r²SCAN+rVV10 run on Ag2 Cu2 O5 Se1 (P-1, #2) finished: largest atomic moment = 0.40 μB, magnetisation = 0.00 T, lead of parallel spins over the best other order = -6 meV per magnetic atom
LDA against the same mixture relaxed again run on Pb1 Pd9 (Cmmm, #65), compare: mixture finished: energy in LDA above the mixture of its competing phases = 17 meV per atom
r²SCAN+U run on La1 Mn3 O12 V4 (Im-3, #204) finished: density = 5.54 g/cm³, energy above competing phases = 27 meV/atom
r²SCAN+rVV10 run on C1 Cl1 La1 (C2/m, #12) finished: highest plasma frequency of any direction = 4.79 eV, root-mean-square Fermi velocity = 5.56 10⁵ m/s, resistivity times mean free path = 26.3 10⁻¹⁶ Ω m², resistivity times mean free path, along the best axis = 13.8 10⁻¹⁶ Ω m², spin polarisation of the current, negative for the minority spin = 0.00 %
r²SCANh run on At1 Fr3 O3 Te1 (P3, #143) finished: net moment = 0.0 μB/atom
r²SCAN+rVV10 run on Ni1 P1 Zr1 (P-6m2, #187) finished: net moment = 0.0 μB/atom
r²SCAN+rVV10 run on defect stannite zinc gallium selenide (I-42m, #121) finished: shear modulus = 29 GPa, Young's modulus = 72 GPa
r2SCAN meta-GGA run on Mg3 Mo1 N4 (C2/m, #12) finished: volume = 10 Å³/atom